{"compound": "gas-phase dissociative ionization e⁻ + MoMe → Mo + CH3⁺ + 2 e⁻", "method": "PBE0-D3(BJ)//ωB97X-D3(BJ)", "remark": "not checked against measurements", "thermochemical threshold energy at 0 K [eV]": 12.04}
{"compound": "process e⁻ + Zr(OH)3 → Zr(OH)2 + OH⁻ (dissociative attachment, gas phase)", "method": "CCSD(T)//ωB97X-D3(BJ)", "remark": "not checked against measurements; a ground state's spin is unsure", "thermochemical threshold energy at 0 K [eV]": 4.01}
{"compound": "dipolar dissociation (DD) of an isolated InCl2(NC4H8) molecule by electron impact to give InCl2⁻ and isomerized NC4H8⁺", "system": "ligand: pyrrolidino", "method": "B2GP-PLYP-D3(BJ)//ωB97X-D3(BJ)", "remark": "not checked against measurements", "thermochemical threshold energy at 0 K [eV]": 4.22}
{"compound": "gas-phase dissociative electron attachment e⁻ + SiHMe(OEt)2 → SiHMe(OEt)⁻ + OEt", "method": "ωB97M-V//ωB97X-D3(BJ)", "remark": "not checked against measurements; a structure keeps a stray imaginary mode", "thermochemical threshold energy at 0 K [eV]": 3.96}
{"compound": "H-loss channel forming CF3CO2⁻ in DEA to gaseous CF3COOH", "system": "parent molecule: trifluoroacetic acid", "method": "CCSD(T)//ωB97X-D3(BJ)", "remark": "not checked against measurements", "thermochemical threshold energy at 0 K [eV]": 0.39}
{"compound": "gas-phase dissociative ionization e⁻ + InMeF(dmp) → InMe(dmp) + F⁺ + 2 e⁻", "system": "dmp: 3-dimethylaminopropyl", "method": "ωB97M-V//ωB97X-D3(BJ)", "remark": "not checked against measurements", "thermochemical threshold energy at 0 K [eV]": 22.91}
{"compound": "gas-phase dissociative ionization e⁻ + Zn(MeCp) → Zn + MeCp⁺ + 2 e⁻", "method": "PBE0-D3(BJ)//ωB97X-D3(BJ)", "remark": "not checked against measurements; a ground state's spin is unsure", "thermochemical threshold energy at 0 K [eV]": 8.49}
{"compound": "gas-phase dissociative electron attachment e⁻ + SiCl3(NEtMe) → SiCl3⁻ + NEtMe", "method": "ωB97M-V//ωB97X-D3(BJ)", "remark": "not checked against measurements", "thermochemical threshold energy at 0 K [eV]": 1.17}